amorphous Al2O3 with 7.2×10¹⁴ OH/cm², trimethylaluminium adsorbed on a full inhibitor layer of acetic acid (bound by AcOH + OH* → C2H3O2* + H2O; 5.4 per nm²), in-plane cell area 1.11 nm², pressure of the gas 10 Pa by transition-state theory on optB88-vdW//r2SCAN+rVV10 (remark: not checked against measurements; one patch of a glass that a learned potential made; the reference layer relaxed to a lower form; the slab has a lower form; with estimated vibrations) => common logarithm of the fraction of sites occupied by the intact molecule at equilibrium at 250 °C, disregarding reactions -2.3
amorphous InGaZnO4 (cooled at 3 K/ps), O atom (neighbours Ga at 1.96 Å (which has 4 O), Ga at 1.96 Å (4 O), Zn at 2.13 Å (5 O), In at 2.30 Å (6 O); 2.68 Å from the defect) at an O vacancy (charge +1; the missing O was bonded to 1 In, 1 Ga and 2 Zn; nearest metals In at 1.7 Å, Ga at 2.0 Å, Zn at 2.3 Å, Zn at 2.6 Å and Ga at 3.5 Å) by r2SCAN (remark: not checked against measurements; a learned potential made the glass; this form is never the stable one in HSE06) => ¹⁷O a_iso -32.2 MHz, ¹⁷O hyperfine principal value (smallest in magnitude) -24.1 MHz, ¹⁷O hyperfine tensor eigenvalue of second-largest magnitude -24.3 MHz, largest-magnitude principal component of the oxygen-17 hyperfine interaction -48.2 MHz
step in which adsorbed CCHCH2CC and adsorbed O react to give adsorbed CCHCHCC and adsorbed OH on Ru(0001) by optB88-vdW//rev-vdW-DF2 (remark: not checked against measurements) => surface reaction energy ΔE, each adsorbate in its own cell 0.58 eV
Mo(110) surface reaction step MoO2I2(s) + Si(CH3)3(s) → MoO2I(s) + SiI(CH3)3(s), with (s) denoting an adsorbed surface species by rev-vdW-DF2 (remark: this method missed its lab check) => energy barrier measured from the isolated adsorbed reactants 2.32 eV
gaseous SiCl4(NHMe2), name: tetrachloro(dimethylamine)silicon by ωB97X-D3(BJ) => θ_max(Cl–Si–N) 179 degrees
the aqueous cleavage of the B-N bond of B(OH)2-NHB(NH2)2 (a cluster model of boron nitride) by acid hydrolysis with H3O⁺, 3 further explicit waters, etchant at 1 mol/L, associative path by r2SCAN-D4/SMD//B3LYP-D4 (remark: this method missed its lab check) => complexation free energy at 25 °C (reactant complex minus separated reactants) -11.1 kJ/mol, ΔG of TS1 for B-O bond formation at 25 °C with respect to the separate reactants 34.8 kJ/mol, ΔG(INT1, adduct) at 25 °C relative to separated reactants 9.1 kJ/mol, Gibbs energy ΔG of transition state 2 (transfer of hydrogen) relative to the infinitely separated reactants at 25 °C 12.3 kJ/mol, ΔG of the second intermediate vs. separated reactants (adduct, 25 °C) 12.9 kJ/mol, Gibbs free energy change from the separated reactants to the product complex at 25 °C -35.9 kJ/mol
N-transfer step from adsorbed NH2N to the Ir(211) surface, NH2N* → NH2* + N* by harmonic transition-state theory on r2SCAN+rVV10//rev-vdW-DF2 (remark: the same calculation in rev-vdW-DF2 missed its lab check on barriers) => decadic logarithm of the forward rate coefficient in s⁻¹ at 200 °C 6.1, decadic logarithm of the forward rate coefficient in s⁻¹ at 300 °C 7.2, decadic logarithm of the forward rate coefficient in s⁻¹ at 400 °C 7.9, log10(k_rev/s⁻¹) at 300 °C, per site at unit coverages -7.8
reaction Ni(tmeda)Cl2* + Si* → Ni(tmeda)Cl* + SiCl* on Si-terminated NiSi2(111), tmeda: tetramethylethylenediamine by rev-vdW-DF2 (remark: this method missed its lab check; further bonds break past the saddle) => energy barrier measured from the isolated adsorbed reactants 0.72 eV
β-Si3N4(0001) surface terminated with 6.0 NH2 and 6.0 NH per nm², band of the scissor of NH2 bonded to Si (4 modes per cell) at the reacting site after the step Mo(CO)6 → Mo(CO)5* + CO, lateral cell size 1.5 nm² by rev-vdW-DF2 (remark: such values missed their lab check in r2SCAN+rVV10; the product may have lower forms) => harmonic band position averaged over modes with intensities as weights 1500 cm⁻¹
silicon-I, Co at an interstitial site (Co_i), charge +1, spin 1, about Td symmetry, nucleus: Si with 4 Si at 2.35 to 2.36 Å, 4.78 Å from the atom with the most spin, mean of 4 alike by DD-PBE0 on HSE06 geometries => Voronoi spin population of the atom -0.001 electrons
HfO2 (Pca21), Mg on Hf's site next to N on O's site, in its lowest form at each charge by HSE06 (remark: not checked against measurements) => relaxation volume of the defect with charge +2, electron chemical potential at the VBM 3.7 Å³, relaxation volume ΔV_rel of the +2 charge state, Fermi energy at the conduction band edge 6.5 Å³
gaseous RuF2(CO)4⁺, doublet, cation of: tetracarbonyldifluororuthenium by ωB97X-D3(BJ) => charge on the Ru atom from Hirshfeld population analysis (HPA) 0.57 e, charge on each fluorine atom by Hirshfeld partitioning -0.22 e, minimum Hirshfeld fragment charge of one carbonyl ligand 0.21 e, highest q_Hirshfeld among the carbonyl ligands 0.23 e, Hirshfeld spin population on the Ru atom 0.65, Hirshfeld spin on each F 0.15